First-principles data

1T-HfS2 [P-3m1], at 8 GPa / optB88-vdW / volume: 19.5 Å³/atom
AlNi6Zr [P4/mmm] / DFT-LDA / volume: 11.3 Å³/atom